Simulation summary

| formula | space group | case | functional | result |
|---|---|---|---|---|
| CaZnSi | P6$_3$/mmc | tin substituting for silicon ($\mathrm{Sn_{Si}}$), 12.5% Sn | DFT (PBEsol) | mean density of states in a window of roughly ±0.4 eV centred on E$_F$ 0.275 states/eV per atom |
| Fe6Co | R-3m | neutral Fe vacancy (next to 8 Fe), 28-atom cell | DFT (PBEsol) | mean density of states in a window of roughly ±0.4 eV centred on E$_F$ 0.892 states/eV per atom; spin polarization near E$_F$ 12.31 %; net magnetic moment of the simulation cell (spin only) 61.01 μB; maximum site-projected spin moment 2.667 μB |